Computed values

With r2SCAN+U and HSE06, we obtain for trigonal FeLaO6Te (space group P-31c) a static permittivity of 16.
With r2SCAN+U and HSE06, we obtain for monoclinic BHO9P2RbV (space group P21/c) a static permittivity of 7.